{"formula": "CdInPSe", "sg": "R3m", "case": "on the lattice of CdInPS", "xc": "DFT-HSE06", "calculated Eg [eV]": 1.62}
{"formula": "ZnSc2ZrN4", "sg": "I-4, no. 82", "xc": "evGW@r2SCAN", "calculated Eg [eV]": 4.02}
{"formula": "Hf3CN2", "sg": "P-3m1, no. 164", "xc": "DFT-HSE06", "calculated Eg [eV]": 0.00}
{"formula": "AlGaNP", "sg": "P1, no. 1", "case": "[100] axis strained uniaxially by +1.5%", "xc": "AM05", "calculated Eg [eV]": 0.00}
{"formula": "CaSnF6", "sg": "P312, no. 149", "xc": "DFT-PBEsol", "calculated Eg [eV]": 5.55}
{"formula": "Cs2TeO4", "sg": "I-42m, no. 121", "case": "in the Rb2TeO4 lattice", "xc": "HSE12s", "calculated Eg [eV]": 5.30}
{"formula": "MgGeP2", "sg": "P-4m2", "case": "-1.5% uniaxial strain along [100]", "xc": "DFT-r2SCAN", "calculated Eg [eV]": 0.43, "observed": "unstrained MgGeP2 (sphalerite, F-43m): band gap = 2.0 eV"}
{"formula": "MgAg2SnS4", "sg": "P-42m, no. 111", "case": "-1% (001) biaxial strain", "xc": "DSH", "calculated Eg [eV]": 2.25}